DFT results

We ran r²SCAN+rVV10 on the reaction O-Si(SiCl3)Cl2* + H2O + H2O → O-Si(SiCl3)Cl(OH)* + HCl + H2O (co-reactant's ligand exchange; following O-H* + Si2Cl6 → O-Si(SiCl3)Cl2* + HCl; the grafted Si is bonded to one O of the surface; SiCl3 = trichlorosilyl) on α-cristobalite SiO2(101) with 4.9 single silanols per nm² (1.63 nm² cell) (remark: not checked against measurements) and found that its energy of co-adsorbing both molecules ahead of reaction (negative when bound) is -1.20 eV, its energy of reaction between isolated reactants and isolated products is 0.04 eV, its overall reaction energy at the best site found, separated reactants to separated products is -0.30 eV, its reaction energy from separated reactants to adsorbed products, before desorption is -0.83 eV and its combined desorption energy of both gas-phase products is 0.87 eV.